{"formula": "Cl-substituted GaN(0001) (1.0 NH2 replaced per nm², top Ga initially 75% NH2-capped and 25% NH3-capped)", "case": "1.05 nm² cell", "xc": "r²SCAN+rVV10", "remark": "the polar slab has an unscreened field", "Ev of the slab's upper half relative to E_vac [eV]": -5.59, "LUMO energy of the top half of the slab with respect to the vacuum level [eV]": -2.07}
{"formula": "initially clean m-WO3(001) with an adsorbed HCl density of 2.8 × 10¹⁴ cm⁻²", "case": "1.08 nm² cell", "xc": "HSE06//r²SCAN+rVV10", "Ev of the slab's upper half relative to E_vac [eV]": -8.57, "LUMO energy of the top half of the slab with respect to the vacuum level [eV]": -6.27}
{"formula": "initially bare anatase TiO2(001), after adsorbing 10.9 HBr per nm²", "case": "1.28 nm² cell", "xc": "HSE06//r²SCAN+rVV10", "remark": "a lower structure may exist; a rebuilt layer, which a real surface needn't reach; the starting surface has a lower form", "Ev of the slab's upper half relative to E_vac [eV]": -7.48, "LUMO energy of the top half of the slab with respect to the vacuum level [eV]": -4.97}
{"formula": "initially bare tetragonal SrTiO3(001), TiO2-ended, after adsorbing 14.9 HCl per nm²", "case": "1.21 nm² cell", "xc": "HSE06//r²SCAN+rVV10", "remark": "a rebuilt layer, which a real surface needn't reach", "Ev of the slab's upper half relative to E_vac [eV]": -8.72, "LUMO energy of the top half of the slab with respect to the vacuum level [eV]": -5.29}
{"formula": "initially adsorbate-free Si(111)-(2×2) with adatoms and rest atoms, bearing 2.0 adsorbed HF per nm²", "case": "1.53 nm² cell", "xc": "HSE06//r²SCAN+rVV10", "remark": "a rebuilt layer, which a real surface needn't reach; r2SCAN+rVV10 missed its lab check on level shifts", "Ev of the slab's upper half relative to E_vac [eV]": -5.69, "LUMO energy of the top half of the slab with respect to the vacuum level [eV]": -4.08}
{"formula": "H-passivated 4H-SiC(000-1), one H on each outermost C, after 6.1 HF per nm² have been taken up", "case": "0.98 nm² cell", "xc": "r²SCAN+rVV10", "remark": "a rebuilt layer, which a real surface needn't reach; on the hexagonally stacked one of this polytype's two terraces; this method missed its lab check on level shifts", "Ev of the slab's upper half relative to E_vac [eV]": -5.58, "LUMO energy of the top half of the slab with respect to the vacuum level [eV]": -2.64}
{"formula": "rearranged form of bare monoclinic ZrO2(001), after replacing 5.6 O per nm² by S", "case": "1.07 nm² cell", "xc": "r²SCAN+rVV10", "remark": "a rebuilt layer, which a real surface needn't reach", "Ev of the slab's upper half relative to E_vac [eV]": -7.14, "LUMO energy of the top half of the slab with respect to the vacuum level [eV]": -4.72}
{"formula": "initially bare diamond(100), with symmetric dimers (2×1), after adsorbing 4.0 HCl per nm²", "case": "1.01 nm² cell", "xc": "HSE06//r²SCAN+rVV10", "remark": "r2SCAN+rVV10 missed its lab check on level shifts; r2SCAN+rVV10's magnetism here may be an artefact", "Ev of the slab's upper half relative to E_vac [eV]": -6.68, "LUMO energy of the top half of the slab with respect to the vacuum level [eV]": -3.24}
{"formula": "clean GaAs(110) surface after uptake of 5.9 F atoms/nm²", "case": "1.35 nm² cell", "xc": "r²SCAN+rVV10", "remark": "a rebuilt layer, which a real surface needn't reach; this method missed its lab check on level shifts", "Ev of the slab's upper half relative to E_vac [eV]": -6.85, "LUMO energy of the top half of the slab with respect to the vacuum level [eV]": -5.42}
{"formula": "initially bare Ge(100), with buckled dimers (p(2×2)), after adsorbing 9.4 Cl per nm²", "case": "1.28 nm² cell", "xc": "HSE06//r²SCAN+rVV10", "remark": "a rebuilt layer, which a real surface needn't reach; r2SCAN+rVV10 missed its lab check on level shifts", "Ev of the slab's upper half relative to E_vac [eV]": -6.81, "LUMO energy of the top half of the slab with respect to the vacuum level [eV]": -5.21}
{"formula": "rearranged form of fluorinated α-Al2O3(1-102), with terminal F and bridging F, after replacing 2.5 O per nm² by 2 F each", "case": "1.22 nm² cell", "xc": "r²SCAN+rVV10", "remark": "a rebuilt layer, which a real surface needn't reach", "Ev of the slab's upper half relative to E_vac [eV]": -9.19, "LUMO energy of the top half of the slab with respect to the vacuum level [eV]": -2.76}
{"formula": "AlN (0001) slab carrying 0.75 F per top Al plus 2.0 adsorbed HF per nm²", "case": "1.00 nm² cell", "xc": "HSE06//r²SCAN+rVV10", "remark": "a rebuilt layer, which a real surface needn't reach; the polar slab has an unscreened field", "Ev of the slab's upper half relative to E_vac [eV]": -9.11, "LUMO energy of the top half of the slab with respect to the vacuum level [eV]": -3.32}